Calculated properties

We ran r2SCAN on Nb₃AsS₃ (space group P6₃/m) and found that its total magnetic moment per atom is 0.0 Bohr magnetons per atom.
We ran LDA on ZrPt₂₇Au₁₇B₆ (space group P3m1) and found that its total magnetic moment per atom is 0.0 Bohr magnetons per atom.
We ran r2SCAN on ordered PtIn₀.₅Ga₀.₅ (space group Pmmn) and found that its total magnetic moment per atom is 0.0 Bohr magnetons per atom.
When Sc₃Sb₂N₂ (space group R-3m) is calculated with r2SCAN, the total magnetic moment per atom is 0.0 Bohr magnetons per atom.
When Ta₆Ru₆SiTe₂₃ (space group Cm) is calculated with r2SCAN, the total magnetic moment per atom is 0.0 Bohr magnetons per atom.
When Zr₅Hg₄C₄ (space group P-3m1) is calculated with r2SCAN, the total magnetic moment per atom is 0.0 Bohr magnetons per atom.
We ran r2SCAN+U on RhVO4 (space group P21) and found that its total magnetic moment per atom is 0.0 Bohr magnetons per atom.
We ran HSE06 on LuSI (space group Pmmn) and found that its total magnetic moment per atom is 0.0 Bohr magnetons per atom.